Calculated properties

According to PBE, a neutral Al-site vacancy (5-fold site) in monoclinic GaAlGeO5 [No. 7] (supercell size: 32 atoms, reference: pure elements) has an energy of formation of 12.40 eV.
According to PBE, neutral Ag on the Ca site in orthorhombic CaAg [No. 63] (24-atom cell, Ag-rich growth conditions) (remark: doubtful: it includes the strain energy of another functional's geometry) has an energy of formation of 0.24 eV.
According to r2SCAN+rVV10, a neutral Se vacancy (next to 3 Ta) in TaMoSe4 [P-6m2] (24-atom cell, from the pure elements) has an energy of formation of 3.05 eV.
According to PBEsol, neutral interstitial Mg in orthorhombic ordered Mg0.25Zn0.75O [No. 38] (supercell size: 32 atoms, reference: pure elements) has an energy of formation of 0.10 eV.
According to PBE, a neutral Si-site vacancy (site 2 of 7) in monoclinic Ge5Si7 [No. 8] (36-atom cell, Ge-rich growth conditions) (remark: doubtful: it includes the strain energy of another functional's geometry) has an energy of formation of 2.78 eV.
At the LDA level, the neutral H interstitial in orthorhombic TaNb2Al9 [No. 71] (supercell size: 36 atoms, reference: pure elements) (remark: doubtful: it includes the strain energy of another functional's geometry) shows an energy of formation of 0.30 eV.
At the PBE level, neutral vanadium on the Ta site in trigonal TaNbVN3 [No. 156] (supercell size: 24 atoms, reference: pure elements) (remark: doubtful: it includes the strain energy of another functional's geometry) shows an energy of formation of -0.44 eV.
According to r2SCAN+D3(BJ)-ATM, a neutral Sn-site vacancy (site 3 of 3) in triclinic Sn3ZnO4 [No. 2] (supercell size: 32 atoms, reference: pure elements) has an energy of formation of 2.39 eV.
According to PBE, a neutral Fe-site vacancy in tetragonal Fe2CoAl [No. 123] (supercell size: 32 atoms, reference: pure elements) has an energy of formation of 1.70 eV.
At the PBE level, a neutral Te-on-In antisite in InGa3TeSe3 [P3m1] (under -0.75% of biaxial strain in the (0001) plane (on the ordered crystal's own axes), 32-atom cell, from the pure elements) (remark: doubtful: it includes the strain energy of another functional's geometry) shows an energy of formation of 2.22 eV.
At the WC level, neutral Ga on the In site in CuPt-ordered In0.5Ga0.5P (supercell size: 28 atoms, reference: pure elements) (remark: doubtful: it includes the strain energy of another functional's geometry) shows an energy of formation of -0.41 eV.
At the PBEsol level, a neutral In vacancy in Cu2InAlO4 [P-3m1] (32-atom cell, from the pure elements) shows an energy of formation of 5.19 eV.